Within DFT-r2SCAN, cubic Ca3EuO4 (No. 221) is found to have a V/N of 14.5 Å^3/atom.

Within DFT-r2SCAN, Gd3AsO3 (C2/m) is found to have a volumetric mass density of 7.72 g/cc, a formation energy with respect to competing phases of 55 meV atom⁻¹ and an E_coh per atom of 6.45 eV/atom.

Within DFT-r2SCAN, hexagonal La2ScGa3 (No. 194) is found to have a V/N of 23.5 Å^3/atom.

TcO2 (Pbcn) was studied in r2SCAN+U, where its min(E_non-FM) − E_FM equals -62.1 meV per magnetic atom.

ilmenite CdTiO3 was studied in r2SCANh, where its heat of formation equals -2.57 eV/atom. Experiment gives CdTiO3 (R-3) a formation enthalpy of -1186.6 kJ/mol (hexagonal, 298 K).

monoclinic La2MnVO6 (No. 14) was studied in DFT-HSE06, where its heat of formation equals -3.02 eV/atom.

Within r2SCAN+U, tetragonal CoO2 (No. 115) is found to have a volumetric mass density of 2.25 g/cc and a formation energy with respect to competing phases of 504 meV atom⁻¹.

Fe2B7 (C2/m) (u: 7.8, double counting: fixed, kelvin: 600) was studied in PBEsol+DMFT at 600 K with U = 7.8 eV and a fixed double counting, paramagnetic, where its DMFT bandgap E_g in the PM phase equals 0.0 eV, its mass enhancement m*/m from DFT+DMFT equals 1.4, its γ_DMFT per f.u. equals 8.8 mJ/(mol K²), its maximum single-axis long-lived local moment of the paramagnetic phase from DMFT equals 0.4 μ_B and its maximum DMFT instantaneous local moment √⟨m_z²⟩ equals 1.73 μ_B.